## Sc2ZnIn (P4/mmm), +6.75% shear strain between [100] and [001]
WC results
average DOS within approximately ±0.2 eV of the Fermi level: 0.793 states/eV per atom
Fermi velocity averaged over the Fermi surface: 2.768 10⁵ m/s